First-principles data

Within vdW-DF-cx, tetragonal Ni4Cu (space group No. 87) is found to have a density of states within about 0.2 eV of the Fermi level of 1.434 states/eV per atom, a spin polarisation near the Fermi level of -72.25 % and a largest spin moment on one atom of 0.514 μB. Within r2SCAN, orthorhombic Ag2ClF2 (space group No. 70) is found to have a computed band gap of 0.0 eV. Within r²SCAN+SOC, germanium on the gallium site in tetragonal Ni2AuGa (space group No. 123) (on 1 of 8 sublattice sites) (remark: doubtful: the average over energy may be far from the value at the Fermi level itself, and can even change the other way) is found to have a density of states within about 0.4 eV of the Fermi level of 0.447 states/eV per atom. Within HSE06, rhombohedral BaIrIn2 (space group No. 160) is found to have a computed band gap of 0.0 eV. Within PBEsol, orthorhombic MgNi5 (space group No. 65) is found to have a density of states within about 0.2 eV of the Fermi level of 1.286 states/eV per atom, a spin polarisation near the Fermi level of -62.15 %, a shear modulus (Hill average) of 83.50 GPa, a Young's modulus (Hill average) of 215.8 GPa, a largest spin moment on one atom of 0.444 μB and a Poisson's ratio (Hill average) of 0.292. Within HSE12, trigonal Hf3AlCN (space group No. 164) (remark: doubtful: the average over energy may be far from the value at the Fermi level itself, and can even change the other way) is found to have a density of states within about 0.4 eV of the Fermi level of 0.262 states/eV per atom. Within PBEsol, a neutral Sc vacancy (site 2 of 2) in YSc4In3N8 (space group P2/m) (32-atom cell) (remark: doubtful: the moment doesn't fit the electron count, so bands are partly filled on this k-mesh) is found to have a net spin moment of the cell of 0.828 μB and a largest spin moment on one atom of 0.086 μB. A neutral carbon-on-germanium antisite defect in rhombohedral GeSi3C (space group No. 166) (40-atom supercell, elemental reference states) was studied in PET-OMAD-S (machine-learned potential), where its defect formation energy equals 3.7 eV. the tetragonal RuNi4Al5(110) surface (space group No. 123) (d_slab = 4.1 Å) was studied in GAM, where its density of states within about 0.2 eV of the Fermi level equals 0.668 states/eV per atom. monoclinic YTiSi2O7 (space group No. 5) was studied in HSE06, where its computed gap between filled and empty levels equals 3.270 eV and its largest spin moment on one atom equals 0.774 μB. Germanium on the gallium site in monoclinic Ag2Ga2S3Te (space group No. 5) (on 1 of 8 sublattice sites) was studied in r²SCAN-L, where its computed widest gap near the Fermi level equals 0.587 eV and its computed gap between filled and empty levels equals 0.000 eV. Zinc on the aluminum site (site 3 of 4) in rhombohedral Al2PAs (space group No. 146) (on 1 of 16 sublattice sites) was studied in HSE06 (remark: doubtful: it includes the strain energy of another functional's geometry), where its substitution energy equals 1.3 eV. the rhombohedral Pt2Ag3(10-11) surface (space group No. 166) (d_slab = 4.8 Å) was studied in r²SCAN+SOC, where its density of states within about 0.2 eV of the Fermi level equals 0.506 states/eV per atom. A neutral missing aluminum atom (site 2 of 6) in orthorhombic Ru3CuAl6 (space group No. 38) (30 atoms per supercell) was studied in r2SCAN, where its density of states within about 0.4 eV of the Fermi level equals 0.335 states/eV per atom. The (110) surface of Zr5Ru4Ni (space group P4/mmm) (9.1 Å film) was studied in LDA (remark: doubtful: it includes the strain energy of another functional's geometry), where its surface energy equals 2.4 J/m2. Within PBEsol+DMFT, Ti4Ta2C5 (space group C2/m) is found to have a largest lasting moment of a d shell in the paramagnet of 0.049 μB, a largest instantaneous moment of a d shell of 1.521 μB and a mass enhancement of the quasiparticles of 1.066. Within HSE06, orthorhombic Sr2HfTe4 (space group No. 55) is found to have a computed smallest direct gap of 1.045 eV. Within PBEsol+DMFT, cubic Cs2KMoCl6 (space group No. 225) is found to have a largest lasting moment of a d shell in the paramagnet of 2.828 μB and a largest instantaneous moment of a d shell of 3.010 μB. Gallium on the boron site in rhombohedral YB (space group No. 166) (on 1 of 14 sublattice sites) was studied in SCAN+rVV10, where its density of states within about 0.4 eV of the Fermi level equals 0.695 states/eV per atom. Within HSE06, a (10-10)-oriented film of Na3Sr3Sb2Bi (roughly 14 angstroms thick, using the ordered phase's crystallographic axes, outermost strontium atoms replaced by barium) is found to have an ionization energy of 2.6 eV. Within PET-OMAD-S (machine-learned potential), the (0001) surface of BaPb3 (space group R-3m) (22.9 Å film) is found to have a surface energy of 0.3 J/m2. The (111) surface of TiRh3 (space group Pm-3m) (8.8 Å film) was studied in optB88-vdW, where its computed band gap equals 0.0 eV. When bulk TiRh3 (Pm-3m) is measured, the band gap is 0 eV (a metal, no gap). Within r²SCAN+D3(BJ)-ATM, the monoclinic Rb2TaF2Br4(110) surface (space group No. 12) (d_slab = 17.8 Å) is found to have a density of states within about 0.2 eV of the Fermi level of 0.515 states/eV per atom. Zr3Nb2TaGe4 (space group P2/m) was studied in r2SCAN, where its energy of formation equals -0.7 eV/atom. Within r2SCAN, the orthorhombic ScNiP(001) surface (space group No. 62) (d_slab = 3.5 Å) is found to have a density of states within about 0.2 eV of the Fermi level of 0.728 states/eV per atom. Within TPSS, monoclinic BaPbSrCaTe4 (space group No. 10) is found to have a hole mass (harmonic mean over directions) of 0.563 m_e. the monoclinic Cd3Zn2S3Te2(010) surface (space group No. 8) (d_slab = 6.3 Å) was studied in r2SCAN, where its electron affinity equals 3.6 eV. The (100) surface of BaAg3In (space group I4mm) (10.0 Å film) was studied in MS-PBEl (remark: doubtful: it includes the strain energy of another functional's geometry), where its surface energy equals 0.6 J/m2. A substitutional yttrium dopant in hcp Ru (space group No. 194) (on 1 of 36 sublattice sites) was studied in r2SCAN, where its density of states within about 0.4 eV of the Fermi level equals 0.834 states/eV per atom. A (101)-oriented film of CaCu4Zn4 (roughly 11 angstroms thick, using the ordered phase's crystallographic axes, outermost copper atoms replaced by gold) was studied in r2SCAN, where its density of states within about 0.2 eV of the Fermi level equals 0.410 states/eV per atom. Within LDA, Cd2SiGeP2As2 (space group P1) is found to have a computed band gap of 0.5 eV. Within PBEsol, the tetragonal BaMg2PtAu(100) surface (space group No. 107) (d_slab = 6.6 Å) (remark: doubtful) is found to have a density of states within about 0.2 eV of the Fermi level of 0.308 states/eV per atom.